Simulation summary

Compound	System	Functional	Remark	Isotropic part of the manganese-55 hyperfine interaction [MHz]	⁵⁵Mn dipolar HFC constant (A∥ − A_iso)/2 [MHz]
hexagonal GaN	Mn–vacancy complex (Mn_Ga–V_N), charge 0, spin 5/2, about Cs symmetry, nucleus: Mn with 3 N at 2.06 Å, part of the defect and with the most spin	HSE	transition-metal guests' couplings missed their lab check; the orbital term is left out, and may be large	-84.0	-4.67